Simulation summary

We ran LDA on sodium incorporated on the iridium sublattice in cubic IrSn₂ (space group Fm-3m, No. 225) (on 1 of 8 sublattice sites) and found that its density of electronic states g(E) within roughly 0.4 eV on either side of the Fermi level is 0.401 states/eV per atom.
We ran TPSS on neutral boron in an interstitial position in tetragonal Pd₉TaY₂ (space group P4/mmm, No. 123) (24-atom host supercell) and found that its density of electronic states g(E) within roughly 0.4 eV on either side of the Fermi level is 0.555 states/eV per atom.
When triclinic S₈Se₂Ta₂W₃ (space group P1, No. 1) is calculated with HSE06+D3(BJ) (remark: doubtful: the average over energy may be far from the value at the Fermi level itself, and can even change the other way), the density of electronic states g(E) within roughly 0.4 eV on either side of the Fermi level is 0.150 states/eV per atom.
When monoclinic BrClP₂Sr₄ (space group P2/m, No. 10) is calculated with HSE06, the calculated largest eigenvalue gap in the neighborhood of the Fermi level is 2.293 eV and the calculated HOMO-LUMO energy gap ΔEHL is 2.293 eV.
When a (0001) slab of rhombohedral AuNi₂Sb₂Sn₂ (space group R-3m, No. 166) (8.8-Å-thick slab) is calculated with OFR2, the vacuum work function is 4.49 eV.
We ran LDA on orthorhombic Al₂BInP₄ (space group Amm2, No. 38) and found that its V/N is 18.8 Å^3/atom.
When tellurium incorporated on the antimony sublattice (next to 3 Al and 1 Ga) in orthorhombic Al₃GaSb₄ (space group Pmm2, No. 25) (on 1 of 16 sublattice sites) is calculated with LDA (remark: doubtful: it includes the strain energy of another functional's geometry), the ΔE_sub is 0.51 eV.
We ran r2SCAN on a (11-20) slab of rhombohedral GdOPZn (space group R-3m, No. 166) (7.8-Å-thick slab) and found that its E_vac − E_VBM is 4.21 eV.
We ran PBEsol on rhombohedral BaGeNi₂ (space group R-3m, No. 166) and found that its E_f is -0.40 eV/atom.
When silicon incorporated on the carbon sublattice in orthorhombic AlCTi₃ (space group Cmcm, No. 63) (on 1 of 6 sublattice sites) is calculated with HSE06 (remark: doubtful: it includes the strain energy of another functional's geometry), the ΔE_sub is 2.68 eV.
When a neutral magnesium-on-zirconium antisite defect in hexagonal Mg₂Pd₃Zr₃ (space group P6₃/mcm, No. 193) (32-atom host supercell) is calculated with r2SCAN, the density of electronic states g(E) within roughly 0.4 eV on either side of the Fermi level is 0.702 states/eV per atom.
We ran PBEsol on rhombohedral SmTe₂Tl (space group R-3m, No. 166) and found that its density of electronic states g(E) within roughly 0.2 eV on either side of the Fermi level is 2.614 states/eV per atom, its mean magnitude of the group velocity on the Fermi surface is 0.751 10⁵ m/s, its spin polarization near the Fermi level is 90.69 % and its largest on-site spin moment is 5.315 μ_B.
When a (100) slab of orthorhombic MnTiV₂ (space group Immm, No. 71) (8.8-Å-thick slab) is calculated with BEEF-vdW, the net magnetic moment μ is 0.31 Bohr magnetons per atom.
When Ti2Mo2S7Te (space group P3m1) is calculated with r²SCAN+D3(BJ), the density of electronic states g(E) within roughly 0.4 eV on either side of the Fermi level is 0.300 states/eV per atom, the spin polarization near the Fermi level is 25.29 % and the largest on-site spin moment is 0.491 μ_B.
We ran BEEF-vdW on a (100) slab of tetragonal Ag₂CuSnTe₄ (space group I-42m, No. 121) (12.2-Å-thick slab) (remark: doubtful: it includes the strain energy of another functional's geometry) and found that its γ_surf is 0.38 J/m2.
We ran BEEF-vdW on a film, in (100) orientation, of strontium trisulfide (thickness ≈ 13 Å, Te substituted for the outermost S) and found that its E_vac − E_VBM is 5.36 eV.